DFT results

1. monoclinic NaBTeO$_{5}$ (space group Cc): DFT (r2SCAN) computed band gap 2.7 eV